According to r2SCAN, kesterite AgCuZnSnSe₄ has a cell parameter a of 5.839 angstrom and a unit cell dimension c of 11.58 angstrom.